crystal & symmetry & case & functional & remark & surface energy [J/m²] \\
\hline
ordered In₀.₂₅Al₀.₇₅P₀.₂₅As₀.₇₅(112̄0) slab & P3m1, No. 156 & 4.0 Å film & r2SCAN & - & 0.6 \\
Heusler Ni2MnSn & Fm-3m & (110) surface, 4.2 Å film & MACE-MPA-0 (machine-learned potential) & - & 1.2 \\
Heusler ZrCo₂Al(110) slab & - & 4.2 Å film & HSE12s & doubtful: it includes the strain energy of another functional's geometry & 2.1 \\
YAgSi & Pnma & (010) surface, 8.3 Å film & HSE06 & doubtful: it includes the strain energy of another functional's geometry & 1.5 \\
HfCoSi(010) slab & Pnma, No. 62 & 7.6 Å film & HSE06 & doubtful: it includes the strain energy of another functional's geometry & 2.7 \\
TaNb₂Co₉(0001) slab & R3̄m, No. 166 & 12.3 Å film & PBEsol & - & 2.9 \\
ordered In₀.₆Ga₀.₄Te(110) slab & I4/mmm, No. 139 & 12.1 Å film & PET-OMAD-S (machine-learned potential) & - & 0.2 \\
Pd₄Si(101) slab & P4/nbm, No. 125 & 9.1 Å film & PBEsol & - & 1.7 \\
NaBi3O4Br2 & Amm2 & (110) surface, 3.9 Å film & r2SCAN & - & 0.5 \\
CeIrSb(010) slab & Pnma, No. 62 & 4.5 Å film & PET-OMat-S (machine-learned potential) & - & 0.6 \\
MgH₂OCl₂(001) slab & Pnma, No. 62 & 5.6 Å film & r2SCAN & - & 0.4 \\
SrRuPF & P4/nmm & (100) surface, 4.0 Å film & HISS & doubtful: it includes the strain energy of another functional's geometry & 1.3 \\